r²SCAN-D4/SMD//B3LYP-D4 predicts that acid hydrolysis of the Si–O bond in the SiO2 cluster model SiF3-OSiH3 by aqueous H3O⁺ (cluster-continuum, 1 added explicit waters, etchant at 1 M, addition–elimination via an adduct) (remark: this method missed its lab check; in ωB97M-V/SMD it lies below a neighboring minimum, so is no barrier from that side; with so few waters the separated reactants lie too high, so the etchant seems too reactive) has a Gibbs energy of the third transition state relative to the separated reactants (Si-O breaks, 25 °C) of 81.3 kJ/mol.

LC-ωPBE-D3(BJ)/SMD//B3LYP-D4 predicts that the aqueous cleavage of the Si-Si bond of Si(OH)F-Si on an edge of a ten-atom cage cut from silicon and capped with H, as on a (100) face (a cluster model of silicon) by HF with H3O⁺ (3 further explicit waters, etchant at 1 mol/L, its parts already together, associative path) (remark: this method missed its lab check; in ωB97M-V/SMD it lies below a neighboring minimum, so is no barrier from that side) has a Gibbs energy of the third transition state relative to the separated reactants (2 H transfers, 25 °C) of 90.8 kJ/mol.

ωB97M-V/C-PCM//B3LYP-D4 gives acid hydrolysis of the Ge–Se bond in the GeSe cluster model GeH2(OH)-SeGeH3 by aqueous H3O⁺ (3 added explicit waters, c(etchant) = 1 mol/L, along the associative path) (remark: this method missed its lab check; in ωB97M-V/SMD it lies below a neighboring minimum, so is no barrier from that side; probably too high, as the hydronium must stay beside the bond) a Gibbs energy of the third transition state relative to the separated reactants (Ge-Se breaks and H transfer, 25 °C) of 79.7 kJ/mol.

PBE0-D3(BJ)/SMD//B3LYP-D4 gives the aqueous cleavage of the Si-Si bond of SiH(OH)2-SiH3 (a cluster model of silicon) by F⁻ with NH4⁺ (3 further explicit waters, etchant at 1 mol/L, its parts already together, associative path) (remark: this method missed its lab check; in ωB97M-V/SMD it lies below a neighboring minimum, so is no barrier from that side) a Gibbs energy of the third transition state relative to the separated reactants (H transfer, 25 °C) of 24.1 kJ/mol.

ωB97M-V/SMD//B3LYP-D4 predicts that the aqueous cleavage of the Ge-S bond of Ge(OH)3-SGeH3 (a cluster model of sulfur-passivated germanium) by HF (3 added explicit waters, c(etchant) = 1 mol/L, along the associative path) (remark: this method missed its lab check; no saddle was found, so a constrained structure stands in for it) has a Gibbs energy of the third transition state relative to the separated reactants (Ge-S breaks, 25 °C) of 56.0 kJ/mol.

ωB97M-V/C-PCM//B3LYP-D4 predicts that the aqueous cleavage of the Si-N bond of Si(OSi(OH)3)(OH)2-NHSiH3 (a cluster model of nitride with silica on it) by water (helped by NH3) (3 added explicit waters, c(etchant) = 1 mol/L, along the associative path) (remark: this method missed its lab check; in ωB97M-V/SMD it lies below a neighboring minimum, so is no barrier from that side) has a Gibbs energy of the third transition state relative to the separated reactants (Si-N breaks, 25 °C) of 19.4 kJ/mol.

ωB97M-V/SMD//B3LYP-D4 gives the Ge–O bond-breaking reaction in acid hydrolysis of SiGe oxide with H3O⁺(aq), modeled by the Ge(OH)3-OSiH3 cluster (4 added explicit waters, c(etchant) = 1 mol/L, along the associative path) (remark: this method missed its lab check; in ωB97M-V/SMD it lies below a neighboring minimum, so is no barrier from that side; probably too high, as the hydronium must stay beside the bond) a Gibbs energy of the third transition state relative to the separated reactants (H transfer, 25 °C) of 50.6 kJ/mol and a Gibbs energy of the fourth transition state relative to the separated reactants (Ge-O breaks, 25 °C) of 52.0 kJ/mol.

r²SCAN-D4/SMD//B3LYP-D4 gives the aqueous-phase scission of the Si–Si bond in SiF3-SiF3 (a molecular model of silicon) by HF (3 added explicit waters, c(etchant) = 1 mol/L, along the associative path) (remark: this method missed its lab check; in ωB97M-V/SMD it lies below a neighboring minimum, so is no barrier from that side) a Gibbs energy of the third transition state relative to the separated reactants (Si-O forms and H transfer, 25 °C) of 10.5 kJ/mol.

ωB97M-V/SMD//B3LYP-D4 predicts that wet etching of the Si-N bond in SiF2-NH of the ring cluster SiF2NH(SiH2NH)3 (silicon nitride model) by HF and H3O⁺ (1 M pre-complexed etchant, +3 explicit H2O, associative route) (remark: this method missed its lab check; no saddle was found, so a constrained structure stands in for it) has a Gibbs energy of the third transition state relative to the separated reactants (Si-N breaks, 25 °C) of -4.0 kJ/mol.

LC-ωPBE-D3(BJ)/SMD//B3LYP-D4 predicts that the breaking of the Si-N bond by OH⁻(aq) in SiN_x modeled as the cluster Si(OH)3-NHSiH3 (2 added explicit waters, c(etchant) = 1 mol/L, along the associative path) (remark: this method missed its lab check; in ωB97M-V/SMD it lies below a neighboring minimum, so is no barrier from that side) has a Gibbs energy of the third transition state relative to the separated reactants (Si-N breaks and H transfer, 25 °C) of 28.2 kJ/mol.

PBE0-D3(BJ)/SMD//B3LYP-D4 gives hydrolysis of the Ge–O bond of Ge(OH)F2-OSiH3 (a cluster model of SiGe oxide) in aqueous solution (model with 3 extra explicit waters, reacting associatively in pure water) (remark: this method missed its lab check; in ωB97M-V/SMD it lies below a neighboring minimum, so is no barrier from that side) a Gibbs energy of the third transition state relative to the separated reactants (2 H transfers, 25 °C) of 15.3 kJ/mol and a Gibbs energy of the fourth transition state relative to the separated reactants (H transfer, 25 °C) of 16.7 kJ/mol.

ωB97M-V/C-PCM//B3LYP-D4 predicts that Si-N hydrolysis in Si(OSiH3)2(NH2)-NHSiH3 (SiON cluster model, aqueous, NH3-assisted) (3 added explicit waters, c(etchant) = 1 mol/L, along the associative path) (remark: this method missed its lab check; in ωB97M-V/SMD it lies below a neighboring minimum, so is no barrier from that side) has a Gibbs energy of the third transition state relative to the separated reactants (H transfer, 25 °C) of 23.6 kJ/mol.